Al(CH3)3Br* + TiBr3* -> Al(CH3)2Br* + Ti(CH3)Br3* on γ-TiAl(110) with Al termination was studied in harmonic transition-state theory on r2SCAN+rVV10//rev-vdW-DF2 (remark: the same calculation in rev-vdW-DF2 missed its lab check on barriers; the barrier may be too low, as DFT didn't follow the whole path; only an estimate, as no saddle converged; the slab's lower magnetic state isn't used), where its log10 of the backward rate constant in site⁻¹ s⁻¹ at 300 °C and unit coverages equals 4.1.
Within harmonic transition-state theory on rev-vdW-DF2, Ru(PF3)5* dissociation into Ru(PF3)4* and PF3* on N-precovered Ru(0001) (3.8 N/nm²) (1.59 nm² cell) (remark: this method missed its lab check on clean surfaces' barriers; an adsorbed state may be short-lived; the barrier may be too high, as the path starts above the reactants' lowest state; further bonds break past the saddle) is found to have a log10 of the backward rate constant in site⁻¹ s⁻¹ at 300 °C and unit coverages of -14.1.
the reaction TiCpCl* → Ti(Cp)* + Cl* on Si-terminated C49-TiSi2(021) (axes a < c < b) was studied in harmonic transition-state theory on RPBE//rev-vdW-DF2 (remark: the saddle has no imaginary mode on a rigid slab; the surface itself rearranges; the barrier may be far too high, as the path may not begin at the reactant's lowest pose), where its log10 of the backward rate constant in site⁻¹ s⁻¹ at 300 °C and unit coverages equals 3.9.
Within harmonic transition-state theory on r2SCAN+rVV10//rev-vdW-DF2, the reaction CoCp(CO)2* → Co(cyclo[CCHCHCHCH])(CO)2* + H* on Al/Co-terminated CoAl(110) (remark: the same calculation in rev-vdW-DF2 missed its lab check on barriers; it probably has a faster way to split; the slab's lower magnetic state isn't used) is found to have a log10 of the backward rate constant in site⁻¹ s⁻¹ at 300 °C and unit coverages of 6.2 and a log10 of the probability of reaction per surface impingement from the gas at 300 °C of 0.0.
the reaction SiCH3* → CH3* + Si* on Mo(110) precovered with 12.5 C per nm² (1.12 nm² cell) was studied in harmonic transition-state theory on r2SCAN+rVV10//rev-vdW-DF2 (remark: the same calculation in rev-vdW-DF2 missed its lab check on clean surfaces' barriers; the surface itself rearranges; the layer rearranges into a lower form than its reference; an adsorbed state may be short-lived; the layer has a lower arrangement that the search missed; the barrier may be too high, as the path starts above the reactants' lowest state; counts from the reactant's rearranged layer; the top may be too high, as its layer is in a higher form than the reactant's; may include a further rebuilding of the surface; the barrier may be too low, as DFT didn't follow the whole path), where its log10 of the backward rate constant in site⁻¹ s⁻¹ at 300 °C and unit coverages equals -8.1.
H loss from adsorbed CH3NCH2 to give CH2NCH2* and H* on β-Mo2N(001) with Mo/N termination was studied in harmonic transition-state theory on rev-vdW-DF2 (remark: this method missed its lab check on barriers; the program warned about an electronic state), where its log10 of the backward rate constant in site⁻¹ s⁻¹ at 300 °C and unit coverages equals 5.8.
Within harmonic transition-state theory on r2SCAN+rVV10//rev-vdW-DF2, the reaction CuI* + Al* → AlI* + Cu* on Cu(111) (remark: the same calculation in rev-vdW-DF2 missed its lab check on barriers; close to its periodic image, so may depend on the cell's size) is found to have a log10 of the backward rate constant in site⁻¹ s⁻¹ at 300 °C and unit coverages of 12.4.
Within harmonic transition-state theory on optB88-vdW//rev-vdW-DF2, the reaction Co(iPr-dad)2* → Co(CH3CH(CH3)NCHCNCH(CH3)CH3)(iPr-dad)* + H* on Co/Si-terminated CoSi(100) (iPr-dad: 1,4-diisopropyl-1,4-diazabutadiene) (remark: the same calculation in rev-vdW-DF2 missed its lab check on barriers) is found to have a log10 of the backward rate constant in site⁻¹ s⁻¹ at 300 °C and unit coverages of -9.2 and a log10 of the probability of reaction per surface impingement from the gas at 300 °C of 0.0.
Within harmonic transition-state theory on r2SCAN+rVV10//rev-vdW-DF2, the elementary step Si3H8* + * → SiH3SiHSiH3* + H* on TaSi2(10-12) with Si termination (remark: the same calculation in rev-vdW-DF2 missed its lab check on barriers; an adsorbate has partly split; the barrier may be too low, as DFT didn't follow the whole path; it probably has a faster way to split) is found to have a log10 of the backward rate constant in site⁻¹ s⁻¹ at 300 °C and unit coverages of 4.1.
the surface reaction SiI2N(CH3)2_ads → N(CH3)2_ads + SiI2_ads on tetragonal MoSi2(112), Si termination was studied in harmonic transition-state theory on r2SCAN+rVV10//rev-vdW-DF2 (remark: the same calculation in rev-vdW-DF2 missed its lab check on barriers; a pose with a barely broken bond is lower), where its log10 of the backward rate constant in site⁻¹ s⁻¹ at 300 °C and unit coverages equals 9.7.
the elementary step SiCl3N(CH3)2* → SiCl2N(CH3)2* + Cl* at the Ni/Si-terminated (111) surface of NiSi was studied in harmonic transition-state theory on RPBE//rev-vdW-DF2 (remark: the saddle is mainly another motion than the bond's breaking), where its log10 of the backward rate constant in site⁻¹ s⁻¹ at 300 °C and unit coverages equals -6.0 and its log10 of the probability of reaction per surface impingement from the gas at 300 °C equals -16.1.
Within harmonic transition-state theory on r2SCAN+rVV10//rev-vdW-DF2, SiH2OC(CF3)(CHC(CF3)(O))(ads) → SiHOC(CF3)(CHC(CF3)(O))(ads) + H(ads) on Ir(111) (remark: the same calculation in rev-vdW-DF2 missed its lab check on barriers; no saddle was found on the path) is found to have a log10 of the backward rate constant in site⁻¹ s⁻¹ at 300 °C and unit coverages of 3.4.
the reaction Rh(cod)(Cp)* → Rh(cod)* + (Cp)* on Rh(111) (cod: 1,5-cyclooctadiene) was studied in harmonic transition-state theory on RPBE//rev-vdW-DF2 (remark: the path may rise further; only an estimate, as no saddle converged), where its log10 of the backward rate constant in site⁻¹ s⁻¹ at 300 °C and unit coverages equals -5.1 and its log10 of the probability of reaction per surface impingement from the gas at 300 °C equals -12.1.
CH3C(a) → CH3(a) + C(a) on a tetragonal WSi2(112) slab terminated by Si was studied in harmonic transition-state theory on r2SCAN+rVV10//rev-vdW-DF2 (remark: the same calculation in rev-vdW-DF2 missed its lab check on barriers; the surface itself rearranges), where its log10 of the backward rate constant in site⁻¹ s⁻¹ at 300 °C and unit coverages equals -5.4.
the dissociation of adsorbed Al(CH3)2Cl into adsorbed Al(CH3)2 and Cl on Ni(111) was studied in harmonic transition-state theory on rev-vdW-DF2 (remark: this method missed its lab check on barriers; the path may not begin at the reactant's pose; it probably has a faster way to split), where its log10 of the backward rate constant in site⁻¹ s⁻¹ at 300 °C and unit coverages equals 10.6 and its log10 of the probability of reaction per surface impingement from the gas at 300 °C equals 0.0.
Within harmonic transition-state theory on optB88-vdW//rev-vdW-DF2, the reaction SiI3CH2CHCH2* → CH2CHCH2* + SiI3* on Si-terminated PtSi(011) (axes b < a < c) (remark: the same calculation in rev-vdW-DF2 missed its lab check on barriers; a pose with a barely broken bond is lower; a much lower path may exist; only an estimate, as no saddle converged) is found to have a log10 of the backward rate constant in site⁻¹ s⁻¹ at 300 °C and unit coverages of -2.8.